DFT results

| Formula | Space group | Functional | Surface energy of the lowest termination of the easiest face [J/m²] | Work function of the lowest termination of the easiest face [eV] |
|---|---|---|---|---|
| titanium tantalum nitride TiTa3N6 | P21/m | r²SCAN | 0.80 | 4.31 |